r²SCAN predicts that a (110) slab of ZnBe3Te4 (P-43m) has a surface formation energy of 0.39 J/m².
r²SCAN gives FeNi2 (I4/mmm) a density of 8.78 g/cc, an energy above the convex hull of competing phases of 50 meV atom⁻¹, an E_coh of 4.71 eV atom⁻¹ and a DOS at the Fermi level of 0.61 per eV per atom. As measured, FeNi2 (awaruite, Pm-3m) has a density of 8.1 g/cm³ (natural mineral, specific gravity, minor Co, S and SiO2).
r²SCAN predicts that a (21-31) slab of RbAg2Au3 (P6/mmm) has a surface formation energy of 0.65 J/m².
r²SCAN gives BaSrLa4Be2O10 (P2_1) a calculated bandgap of 4.23 eV.